Computed values

Crystal; Space group; Case; experimental value; Functional; Remark; Result
S5Sc7Si; Cmcm, no. 63; neutral missing S atom (VS); -; r²SCAN; -; total magnetic moment difference (cell with one vacancy minus perfect cell) 0.00 μ_B
AlHfNa4O12PSi2; Cc, no. 9; -; -; r²SCAN; -; "volumetric mass density 3.78 g/cc; energy above the lowest-energy combination of other phases 40 meV atom⁻¹; cohesive energy E_c 5.75 eV/atom"
CuKLu2S4; Cmcm, no. 63; -; -; r²SCAN; -; formation enthalpy -1.9 eV/atom
pyrochlore In2Ir2O7; -; (111) surface plane; -; r²SCAN; on the second side of (111), O next to Ir, H to Ir and O; "E_a(H2O* dissociation, r2SCAN) 0.25 eV; r2SCAN TS energy for H2O dissociation relative to the gas-phase molecule and clean surface -0.76 eV"
FeH4Y; Cmcm, no. 63; (100) surface plane; -; r²SCAN; -; r2SCAN molecular adsorption energy of H2 -0.45 eV
Ge3Mn5Ni8; Pm-3m, no. 221; -; -; r²SCAN; -; volume 12 Å³/atom
Al3Ho2Si2; C2/m, no. 12; (311) surface plane; -; r²SCAN; -; surface energy σ 1.2 J m-2
delta-NbNi3; -; (100) surface plane, ISPIN = 1; -; r²SCAN; -; electron work function 4.8 eV
CF5NS; Pnma, no. 62; -; -; r2SCAN+rVV10; -; formation enthalpy -1.1 eV/atom
Mn11Si8; Pnma, no. 62; (001) surface plane; -; r²SCAN; -; electron work function 4.2 eV
Al2GeN4Zn; I-42m, no. 121; -; -; r2SCAN for the defects, against the other code's G0W0 band edges; -; "p-type Fermi-level pinning energy relative to the G₀W₀ valence band maximum 2.55 eV; n-type doping limit below the G0W0 CBM 1.06 eV"
CaSb2; P21/m, no. 11; -; -; r2SCAN+rVV10; -; formation enthalpy -0.7 eV/atom
Y2IrAl8; P4/mmm; -; -; r²SCAN; -; formation enthalpy -0.6 eV/atom
Ag2BeS4Si; Pc, no. 7; -; -; r²SCAN; -; "volumetric mass density 4.11 g/cc; energy above the lowest-energy combination of other phases 6 meV atom⁻¹; cohesive energy E_c 3.90 eV/atom"
wolframite-type MgWO4; P2/c; (010) surface; -; r²SCAN; -; ΔE_H* (anion site) 0.65 eV
B2Ir3; Fdd2, no. 43; Ga at infinite dilution; -; r²SCAN; -; "solution energy of Ga relative to its pure element 0.24 eV; enthalpy of solution of Ga at saturation 1.22 eV; change in crystal volume on incorporating a single gallium impurity 0.6 Å3"
Ta6Nb3Ru; P21/m; -; -; r²SCAN; -; volume 18 Å³/atom
Co13Fe4Sm2; C2/m, no. 12; -; -; r²SCAN; -; volume 13 Å³/atom
N2Ti3; Immm, no. 71; -; -; r²SCAN; -; "volumetric mass density 5.03 g/cc; energy above the lowest-energy combination of other phases 4 meV atom⁻¹; cohesive energy E_c 6.40 eV/atom; N(E_F) 0.46 per eV per atom"
O5Ti3; C2/m, no. 12; -; formation enthalpy = -2459.4 kJ/mol (298 K); GGA-PBEsol; -; formation enthalpy -3.1 eV/atom
CuMgVO4; Cmcm; -; -; r²SCAN; -; "G-modulus 54 GPa; elastic modulus 142 GPa"
Sr8Pt7TiTe8O48; P312; -; -; r2SCANh; -; net spin moment 0.0 μ_B/atom
YbB4; P4/mbm; (001) surface; -; r2SCAN+rVV10; -; electron work function 3.3 eV
In3Te4; P-3m1, no. 164; -; -; r2SCAN+rVV10; -; net spin moment 0.0 μ_B/atom